Simulation summary

According to r²SCAN+rVV10, the band of the rock of CH2 bonded to C and N (mixed with the rock of CH3 bonded to C; the lower in wavenumber of 2 such; 2 modes per cell) at the reacting site before the step O-H* + (O)2Hf(NEtMe)2* → (O)3Hf(NEtMe)* + HNEtMe (earlier: Hf(NEtMe)4 binds at O-H and loses NEtMe as HNEtMe, then the grafted group loses NEtMe as HNEtMe to another O-H) on amorphous SiO$_2$ with a surface OH density of 4.1 nm⁻² (supercell cross-section 1.5 nm²) (remark: not checked against measurements; one small patch, and a learned potential made the glass) has an infrared intensity I$_⊥$ (per cell, field perpendicular to the surface plane) of 0.2 km/mol.